a-Ta2O5 surface, OH coverage 4.7 nm⁻², reaction O-H* + O-Zr(NMe2)3* → (O)2Zr(NMe2)2* + HNMe2 (later ligand exchange; following O-H* + Zr(NMe2)4 → O-Zr(NMe2)3* + HNMe2; the grafted Zr is bonded to two O and one OH of the surface), A = 1.27 nm² per surface cell by ωB97M-V//r2SCAN+rVV10 (remark: not checked against measurements; one patch of a glass that a learned potential made; the proton has already passed before the step; the starting fragment isn't quite the equation's) -> ΔE_rxn (separated products) 1.17 eV, E_rxn, adsorbed final state, no desorption 0.50 eV, desorption energy of the gas-phase product 0.66 eV
HfSiO4 [I41/amd], Si on Hf's site, net spin 0 μB at charge 0 and 1 μB at charge -1 by DD-r2SCAN (remark: such values missed their lab check) -> emission FWHM at 0 K for hole capture in charge state -1 0.50 eV
trigonal Ta2N [P-3m1, no. 164], isolated 1.78 nm thick (10-10) slab, [1-210] transport at 300 K, 20-atomic-layer slab with two Ta-terminated surfaces, each cleaved 0.89 Å above the underlying Ta layer by PBEsol + non-self-consistent spin-orbit coupling on rescaled r2SCAN geometries (remark: not checked against measurements; functionals differ widely on its moments) -> ballistic-limit G/W (chemical potential shift Δμ = -0.2 eV) 11.6 G₀/nm, ballistic-limit G/W (chemical potential shift Δμ = -0.1 eV) 11.3 G₀/nm, ballistic-limit G/W (chemical potential shift Δμ = +0.1 eV) 12.2 G₀/nm, ballistic-limit G/W (chemical potential shift Δμ = +0.2 eV) 13.0 G₀/nm
OH-terminated m-ZrO2(-111) (4.5 bridging OH nm⁻²), Ga atom (bonded to 3 C, and to O of the surface) of intact adsorbed GaEt3, θ = 0.75 nm⁻² by HSE06 ΔSCF on r2SCAN+rVV10 geometries (remark: its lab check passed, but had no case like this; its calibration, in a metal, may not carry over; a bond of the surface opens) -> Ga 2p3/2 binding energy (referenced to the vacuum level of the adsorbate-free surface, calibrated to one measured line) 1120.61 eV
amorphous 1:4:1 indium-gallium-zinc oxide, O atom (bonded to 1 In and 2 Ga; 2.71 Å from the defect) at interstitial H (charge -1; as H on metal; nearest metals In at 1.8 Å, In at 3.0 Å, Ga at 3.1 Å, Ga at 3.2 Å and Ga at 3.2 Å) by r²SCAN (remark: not checked against measurements; a learned potential made the glass; usually not the lowest form at this charge; includes a lasting rearrangement of the glass; without the cell's charged background, about 0.2 eV higher per unit of positive charge; with the core hole its sign may differ) -> initial-state O 1s core-level shift (CLS) from the mean O binding energy in the defect-free film 0.39 eV, initial-state ΔBE(O 1s) vs. the same atom without the defect -0.07 eV
amorphous Al2O3 on amorphous SiO2, O vacancy (charge +2; 3.7 Å into the amorphous Al2O3 from the interface; nearest its centre are Al at 1.7 Å, O at 2.0 Å and O at 2.0 Å) in a stack by PBEsol on HSE06 geometries (remark: atoms' shifts narrowly missed their lab check; one small model of the interface; includes a wider rearrangement of the stack) -> defect-induced O 1s core-level binding-energy shift without final-state effects, for an individual atom 3.2 Å from the defect centre 0.15 eV, defect-induced Al 2p core-level binding-energy shift without final-state effects, for an individual atom 3.3 Å from the defect centre 0.72 eV, defect-induced O 1s core-level binding-energy shift without final-state effects, for an individual atom 3.3 Å from the defect centre 0.38 eV, defect-induced O 1s core-level binding-energy shift without final-state effects, for an individual atom 3.4 Å from the defect centre 1.13 eV, defect-induced Al 2p core-level binding-energy shift without final-state effects, for an individual atom 3.4 Å from the defect centre 0.88 eV
untwisted (0°) GaS bilayer with AbbA BccB interlayer registry, out-of-plane pressure of 4 GPa, stacking labeled bottom to top, anions in uppercase by optB86b-vdW (remark: not checked against measurements) -> interlayer gap Δz between the interfacial atomic planes 2.700 Å, electrostatic potential difference (vacuum above minus vacuum below) -36.7 mV, interlayer shear frequency ωS in the rigid-layer model 28.8 1/cm, rigid-layer breathing mode frequency 53.0 1/cm, average electrostatic potential at the top-layer atoms relative to the bottom-layer atoms -36.2 mV
cubic Mo3Si [Pm-3n, no. 223], Os atom occupying a Si lattice site (Os(Si)), element-rich limits at μi = μi(pure element) or where a vacancy formation energy reaches zero, other compounds neglected by RPBE on r2SCAN geometries (remark: not checked against measurements) -> solution energy of Os under Mo-rich conditions, relative to bulk Os 0.47 eV, solution energy of Os under Si-rich conditions, relative to bulk Os 1.69 eV
amorphous InGaZnO4, O atom (bonded to 2 In and 1 Ga; 3.02 Å from the defect) at an O vacancy holding one H (charge -1; as H on metal; the missing O was bonded to 3 In; nearest metals In at 1.7 Å, In at 1.8 Å, In at 2.2 Å, Zn at 3.1 Å and In at 3.2 Å) by r²SCAN (remark: such values missed their lab check; a learned potential made the glass; it may ionize in a larger cell; metals trap two of the electrons, and in HSE06 such forms are almost never as stable as charge +1) -> electric quadrupole coupling constant C_Q of the O-17 nucleus 4.63 MHz, quadrupolar asymmetry parameter ηQ 0.29
amorphous SiO2 surface at a coverage of 4.1 F atoms per nm², C atom (bonded to 3 H and N; one of 4 alike) of intact adsorbed Mo(NtBu)2(NMe2)2, θ = 0.69 nm⁻² by PBEsol ΔSCF on r2SCAN+rVV10 geometries (remark: its lab check passed, but had no case like this; one small patch, and a learned potential made the glass; the surface is metastable, as it has a lower form) -> C 1s binding energy (referenced to the vacuum level of the adsorbate-free surface, calibrated to one measured line) 291.20 eV
InN, Fe interstitial defect (Fe(i)), 1 × 10^20 defects per cm^3, each with charge +2 and 4 unpaired electrons, no scattering by free carriers, mean over crystal directions by r2SCAN + T-matrix and Boltzmann transport (remark: this method missed its lab check on dopants that give free carriers; the defect's scattering is probably a little low; leaves out scattering by the defect's spin or reorientation) -> κL (300 K, massless defect, IFC perturbation only) 54.4 W/(m K)
WCl_ad on the Si termination of tetragonal WSi2(112) already bearing I adatoms at an areal density of 4.8 nm⁻², in-plane cell area 1.24 nm² by rev-vdW-DF2 -> nearest-neighbour W_ads–Si_surf distance 2.51 Å, shortest W-W bond length at the adsorbate/surface interface 3.18 Å, d_W–Cl of the adsorbed species 2.32 Å
amorphous SiO2 containing one OH for every six silicon atoms (simulated as Si36O75H6), reaction Si-OH + H2S → Si-SH + H2O of one molecule with one Si-OH bond, at one 1.61 Å bond picked for a low transition state, with the attacked Si bonded to 4 O, and the leaving O to 1 H and 1 Si at an angle of 119° to the bond, in the product by r2SCAN+rVV10 (remark: the glass is a bond-switching model) -> net charge on the attacked Si by Bader partitioning 3.13 e, QTAIM charge of the molecule's S atom -0.64 e
cristobalite-like GeSe2 [I-42d, no. 122], Ni interstitial defect (Ni(i)) by HSE06 -> dNN(Ni–Se) at q = +2 2.44 Å, dNN(Ni–Se) at q = +1 2.43 Å, dNN(Ni–Se) at q = -1 2.31 Å
antipolar orthorhombic (Pbca) ZrO2 with Se on 3.12% of the anion sites, Zr32O62Se2 supercell, zero stress by PBEsol (remark: not checked against measurements) -> smallest of the three pseudocubic lattice parameters 5.068 Å, median of the three pseudocubic lattice parameters 5.101 Å, length of the longest pseudocubic cell edge 5.291 Å
the second transition state in the aqueous cleavage of the Si-H bond of Si(SiH3)3-H (a cluster model of silicon) by HF2⁻, 6 further explicit waters, etchant at 1 mol/L, associative path; at this point: Si-H breaks and 2 H transfers by ωB97M-V/SMD//B3LYP-D4 -> Si-H Wiberg bond order (bond to the leaving group) 0.34, charge of the central Si in Knizia's intrinsic atomic orbital scheme 0.40 e, IAO charge on the leaving H -0.28 e